Calculations on an O vacancy near the interface of Al2O3 on As-terminated In0.5Ga0.5As(001) (5.2 Å into the amorphous Al2O3 from interface 2, the lower As-terminated (001) face of In0.5Ga0.5As against Al2O3, at a site bonded to 3 Al) with HSE06 (remark: one site in one model; shallow levels aren't counted) yield a charge state stable throughout the band gap of In₀.₅Ga₀.₅As of 0.00 e.